According to r2SCAN, from the Fermi surface, V5CuB6 in Amm2, orthorhombic has an average plasma frequency ωp of 3.28 eV.